With HSE06+D3, we obtain for PtAsSe (Pbcn) an average volume per atom of 20.5 Å^3/atom.
Calculations on Ba3In2O6 (I4/mmm) with r2SCAN meta-GGA (remark: or more) yield a hole effective mass in the heaviest direction of 50 m_0.
Calculations on Ba$_{2}$SnS$_{4}$ (P2$_{1}$/c) with r2SCAN meta-GGA yield a total magnetic moment per atom of 0.00 Bohr magnetons per atom.
With HSE06 hybrid DFT, we obtain for Mg$_{31}$WC$_{48}$ (Cm) a theoretical band gap E$_{g}$ of 1.33 eV.
With r2SCAN+rVV10, we obtain for Ce$_{3}$HgO(111) (Pm$\bar{3}$m) a work function Φ of 3.30 eV.
Calculations on Zr$_{4}$InN$_{2}$ (Cmcm) with r2SCAN meta-GGA yield a modulus of elasticity in shear of 91 GPa and an E of 231 GPa.
Calculations on Ta$_{4}$C$_{3}$ (R3m) with r2SCAN meta-GGA yield a modulus of elasticity in shear of 174 GPa and an E of 436 GPa.
With r2SCAN+U, we obtain for Sr$_{3}$Ga$_{2}$O$_{6}$ (R$\bar{3}$c) a total magnetic moment per atom of 0.00 Bohr magnetons per atom.
With r2SCAN+rVV10, we obtain for Ag2SiTe2Se (Cmc21) a total magnetic moment per atom of 0.00 Bohr magnetons per atom.
Calculations on MgHgSi$_{2}$P$_{4}$ (I$\bar{4}$) with G0W0 from r2SCAN yield a theoretical E$_{g}$^QP (G₀W₀) of 2.31 eV.
With r2SCAN+rVV10, we obtain for Ag$_{2}$HgSnTeSe$_{3}$ (Cm) (remark: with most of the surface rearranged) an equilibrium crystal shape (ECS) elongation of 1.02, a flatness of the crystal's equilibrium form of 1.123, a proportion of the equilibrium particle surface occupied by the dominant facet type of 31 %, a Wulff-averaged surface energy of 0.37 J/m2, a formation energy E$_{f}$ of 5 nm NPs of -0.141 eV per atom and a sphericity Ψ of the equilibrium particle shape of 0.92.
Calculations on Sr$_{16}$Ni$_{15}$IrO$_{48}$(010) (P$\bar{1}$) with r2SCAN+U yield a surface energy per unit area of 0.70 J/m2.
With r2SCAN meta-GGA, we obtain for FeCo$_{4}$Ga$_{3}$ (P4/mmm) a bulk modulus K of 187 GPa.
With r2SCAN meta-GGA, we obtain for CsSrP (P4/nmm) a total magnetic moment per atom of 0.00 Bohr magnetons per atom.
Experiment gives BaO (Fm-3m) a bulk modulus of 72 GPa (adiabatic). With r2SCAN+rVV10, we obtain for NiAs-type BaO a bulk modulus K of 78 GPa.
With r2SCAN+rVV10, we obtain for CuUF$_{6}$ (R$\bar{3}$) a highest magnetic moment on any atom of 1.15 Bohr magnetons, a magnetic polarization J of 0.10 T and a FM stabilisation energy against the most favourable competing order of 13 meV per magnetic atom.